Calculated properties

magnesium oxide (Fm-3m), pair made of the hydrogen interstitial and a boron-on-magnesium substitution, charge +1, spin 1/2, about Cs symmetry, nucleus: Mg with 6 O at 2.03 to 2.12 Å and 1 B at 2.52 Å, 2.52 Å from the atom with the most spin, mean of 2 alike by DD-PBE0 on HSE06 geometries (remark: this charge is never the stable one; the isotropic part lacks core polarization) -> ²⁵Mg Fermi contact term a<sub>iso</sub> -1.52 MHz, b(²⁵Mg) = (A∥ − a)/2 -0.14 MHz
wurtzite AlN (P63mc), Mg on Al's site next to a vacancy of Al, charge 0, spin 1, about Cs symmetry, nucleus: Mg with 4 N at 2.01 to 2.06 Å, part of the defect, 3.11 Å from the atom with the most spin by r²SCAN on HSE06 geometries (remark: the ground state is unsure; may be spin-contaminated; the isotropic part lacks core polarization) -> ²⁵Mg Fermi contact term a<sub>iso</sub> -1.83 MHz, b(²⁵Mg) = (A∥ − a)/2 0.22 MHz
β-gallium oxide (C2/m), pair made of a tin-on-gallium substitution and a magnesium-on-gallium substitution, charge +1, spin 1/2, on the Ga site with 6 O at a mean 2.00 Å and the Ga site with 6 O at a mean 2.00 Å, about C1 symmetry, nucleus: Mg with 6 O at 1.98 to 2.12 Å, part of the defect, 2.12 Å from the atom with the most spin by PBEsol on HSE06 geometries (remark: the isotropic part lacks core polarization) -> ²⁵Mg Fermi contact term a<sub>iso</sub> 1.84 MHz, b(²⁵Mg) = (A∥ − a)/2 -0.15 MHz
4H-silicon carbide, pair made of the fluorine interstitial and a magnesium-on-silicon substitution, 4H polytype, charge +1, spin 1, on the quasi-cubic site of Si, about Cs symmetry, nucleus: Mg with 1 F at 1.78 Å, 4 C at 2.03 to 2.23 Å and 3 Si at 2.55 to 2.58 Å, part of the defect, 2.12 Å from the atom with the most spin by DFT-HSE06 (remark: the isotropic part lacks core polarization) -> ²⁵Mg Fermi contact term a<sub>iso</sub> 4.31 MHz, b(²⁵Mg) = (A∥ − a)/2 1.71 MHz